Computed values

formula	space group	experiment	functional	result
Ni2Se4V	P-42m, no. 111	-	r2SCAN+rVV10	bulk modulus 27 GPa
C2WY2	P42/mnm, no. 136	-	r2SCAN meta-GGA	absorption of a small sphere in water (400 to 700 nm) 17 μm²/μm³; absorption of a small sphere in water (700 to 1350 nm) 6.2 μm²/μm³
CoHf2Mo	P4/mmm, no. 123	-	r2SCAN meta-GGA	interband ε2 (3 eV) 20; interband ε2 (5 eV) 13
AuSe3	Pnma, no. 62	-	r2SCAN+rVV10	states at the Fermi level 0.43 per eV per atom
B4Ga8O18	Cm, no. 8	B4Ga8O18 (C2/m): band gap = 4.46 eV (powder, sol-gel synthesis), band gap = 4.46 eV (powder, hydrothermal synthesis)	HSE06 hybrid DFT	calculated least direct gap 4.84 eV; calculated band gap with spin-orbit coupling 4.82 eV
Cl5InNp	C2/c, no. 15	-	r2SCAN+U	magnetic moment 0.43 μB per atom
AlFe2Ge	Pm-3m, no. 221	-	r2SCAN meta-GGA	states at the Fermi level 0.38 per eV per atom
Cs2H3Li	Cmcm, no. 63	-	r2SCAN meta-GGA	volume 24.2 Å³ per atom